AuBiO2 in C2/m by LDA (remark: doubtful) => hole eff. mass (directional harmonic avg.) 1.396 m_0